DFT results

compound  symmetry  case  functional  remark  result
Zr3GaSc2N6  #12  -  DFT (PBEsol)  -  density of states within about 0.4 eV of the Fermi energy 0.237 states/eV per atom; isotropic shear modulus μ (Hill approximation) 152.8 GPa; aggregate Young's modulus Y (VRH) 376.2 GPa; highest Γ-point phonon frequency of the simulation cell 569.4 cm^-1; ΔE_mix vs. P4/mmm ScZrN2 and P4/mmm GaZrN2 19.12 meV atom⁻¹; Poisson's ratio (Voigt–Reuss–Hill average) 0.231
Al9Pt2Sr  #191  -  HSE06 hybrid DFT  -  density of states within about 0.4 eV of the Fermi energy 0.287 states/eV per atom
D022 Ni3Nb  -  -  vdW-DF-cx  -  density of states within about 0.4 eV of the Fermi energy 0.532 states/eV per atom
SrNbO2  C2/m  on the lattice of SrVO2  PBEsol+U  -  density of states within about 0.4 eV of the Fermi energy 0.484 states/eV per atom
InGa5P3Bi3  #156  -  optPBE-vdW  -  density of states within about 0.4 eV of the Fermi energy 0.220 states/eV per atom
FeMn4Ni4  I4/mmm  -  BLYP  not the ground state; doubtful  density of states within about 0.4 eV of the Fermi energy 1.272 states/eV per atom; spin polarisation of the electronic states near the Fermi level 6.81 %; maximum site-projected spin moment 1.909 μ_B
RhPt2Al3  P4/mmm  -  HSE12  -  density of states within about 0.4 eV of the Fermi energy 0.258 states/eV per atom
Ag2GeS3  Imm2  -  DFT (PBEsol)  doubtful: it relaxed to a cell whose proportions differ from the given one's by over 8%  density of states within about 0.4 eV of the Fermi energy 0.131 states/eV per atom
Y2Zn4AlGa3  C222  -  r2SCAN meta-GGA  -  density of states within about 0.4 eV of the Fermi energy 0.232 states/eV per atom; highest Γ-point phonon frequency of the simulation cell 293.3 cm^-1; ΔE_mix vs. I4/mmm YZn2Ga2 and I4/mmm YZn2Al2 -0.649 meV atom⁻¹
Hf2Al  I4/mcm  -  r2SCAN meta-GGA  -  density of states within about 0.4 eV of the Fermi energy 0.978 states/eV per atom; highest Γ-point phonon frequency of the simulation cell 410.0 cm^-1
MoGeO2  C2/m  -  LDA+SOC  doubtful  density of states within about 0.4 eV of the Fermi energy 0.410 states/eV per atom
Ta2CuAgAl2  C2/m  -  vdW-DF3-opt2  -  density of states within about 0.4 eV of the Fermi energy 0.577 states/eV per atom
Au4Pt3Ni  #166  -  DFT-LDA  -  density of states within about 0.4 eV of the Fermi energy 0.973 states/eV per atom; spin polarisation of the electronic states near the Fermi level -21.39 %; maximum site-projected spin moment 0.439 μ_B
OsMn2C6As6  #162  -  DFT-LDA  -  density of states within about 0.4 eV of the Fermi energy 0.388 states/eV per atom; spin polarisation of the electronic states near the Fermi level -29.95 %; maximum site-projected spin moment 3.955 μ_B
FeCo3S4  I-42m  -  r2SCAN+D3(BJ)  doubtful  density of states within about 0.4 eV of the Fermi energy 0.366 states/eV per atom; spin polarisation of the electronic states near the Fermi level -49.27 %; highest Γ-point phonon frequency of the simulation cell 368.3 cm^-1; maximum site-projected spin moment 2.813 μ_B
InAg2Cu2  #8  -  DFT-LDA  -  density of states within about 0.4 eV of the Fermi energy 0.281 states/eV per atom